First-principles data

| crystal | symmetry | system | functional | remark | formation energy with Fermi level in mid gap [eV] | most stable charge with Fermi level in mid gap [e] |
|---|---|---|---|---|---|---|
| Ga3AlP4 | P-43m | Sr on Ga's site, an ordered alloy, with the pure elements as reservoirs | r2SCAN with HSE06 band edges | not converged with the cell's size; not checked against measurements | 1.46 | -1 |